{"formula": "Ga3B2P3Sb2", "sg": "R3m, #160", "case": "+0.5% (0001) biaxial strain", "xc": "PBEsol", "remark": "without LO-TO splitting", "highest zone-center phonon [cm⁻¹]": 678}
{"formula": "TiIrGe", "sg": "P-6m2, #187", "case": "[0001] axis strained uniaxially by -1.5%", "xc": "PET-OMat-S (machine-learned potential)", "volume [Å³ per atom]": 15}
{"formula": "LaAuSO2", "sg": "P2_1, #4", "case": "-3.6% (001) biaxial strain", "xc": "HSE06", "lattice constant a [Å]": 3.901, "lattice constant b [Å]": 6.597, "lattice constant c [Å]": 7.719, "density [g/cm³]": 6.824, "mean distance to the nearest neighbour [Å]": 2.121, "shortest distance from S to its first shell of neighbours [Å]": 2.318}
{"formula": "ordered Mg0.375Cd0.125Zn0.5Te", "sg": "P3m1, #156", "xc": "HSE06", "remark": "doubtful: it includes the strain energy of another functional's geometry", "formation energy [eV per atom]": -0.8}
{"formula": "Al6As5Sb", "sg": "P3m1", "case": "-3% biaxial strain in the (0001) plane", "xc": "r2SCAN", "energy relative to the unstrained cell [meV/atom]": 22.99, "mean in-plane stress, positive in tension [GPa]": -5.348}
{"formula": "ordered Mg0.5Zn0.5O", "sg": "Pmn2_1, #31", "case": "-0.8% (001) biaxial strain", "xc": "MACE-MPA-0 (machine-learned potential)", "volume [Å³ per atom]": 13}
{"formula": "Pt5Ga", "sg": "C2/m, #12", "xc": "HSE06", "volume [Å³ per atom]": 15}
{"formula": "RuPtGa2", "sg": "P4/mmm", "xc": "HSE06", "remark": "doubtful: it includes the strain energy of another functional's geometry", "formation energy [eV per atom]": -0.7}